Computed values

| formula | symmetry | functional | result |
|---|---|---|---|
| Mg2HgSe3 | Cmc2_1 | HSEsol | volume 26.6 Å³/atom |
| Sc8Ni2Rh | C2/m | isotropic Eliashberg theory in r2SCAN | superconducting temperature by isotropic Eliashberg theory in r2SCAN 0.2 K |